Simulation summary

At the HSE06 on r2SCAN geometries level, the C vacancy at the Si-core 90° Shockley partial in silicon carbide [F-43m, cubic] (Burgers vector 1/6⟨112⟩, line along ⟨110⟩, glide plane (111), core structure: glide set, with the double-period reconstruction, one defect per 12.3 Å of line) (remark: the same calculation in r2SCAN missed its lab check in Si) shows a binding energy to the dislocation (positive if they attract, charge +2) of 1.30 eV, a binding energy to the dislocation (positive if they attract, charge +1) of 1.92 eV and a binding energy to the dislocation (positive if they attract, charge 0) of 2.52 eV.
At the HSE06 on r2SCAN geometries level, interstitial K in the core of the full 60° dislocation of silicon [Fd-3m, cubic] (Burgers vector 1/2⟨110⟩, line along ⟨110⟩, glide plane (111), core structure: glide set, with a 5/7 ring and its core atoms paired along the line, one defect per 15.4 Å of line) (remark: the same calculation in r2SCAN missed its lab check) shows a binding energy to the dislocation (positive if they attract, charge +1) of 4.37 eV.
According to dielectric-dependent r2SCAN hybrid on r2SCAN geometries, O_i at the As-terminated core of the Lomer dislocation in gallium arsenide [F-43m, cubic] (Burgers vector 1/2⟨110⟩, line along ⟨110⟩, glide plane (001), core structure: 5/7 ring, one defect per 16.0 Å of line) (remark: the same calculation in r2SCAN missed its lab check in Si; may be much too strong, as the cell's other dislocations add to the shear; includes the potential of a charged line, which depends on the cell; the crystal between the cell's cores is strongly sheared) has a binding energy to the dislocation (positive if they attract, Fermi level 47% of the way up the gap, charge -2 at the core and 0 in the bulk) of 1.75 eV.
According to r2SCAN, Cu in an interstitial site at the P core of the perfect 60° dislocation in indium phosphide [F-43m, cubic] (Burgers vector 1/2⟨110⟩, line along ⟨110⟩, glide plane (111), core structure: glide set, with a 5/7 ring and a single period, one defect per 16.7 Å of line) (remark: this method missed its lab check in Si; includes the potential of a charged line, which depends on the cell) has a binding energy to the dislocation (positive if they attract, Fermi level 0.53 eV above the valence band) of 1.46 eV and a binding energy to the dislocation (positive if they attract, Fermi level 0.89 eV above the valence band) of 1.46 eV.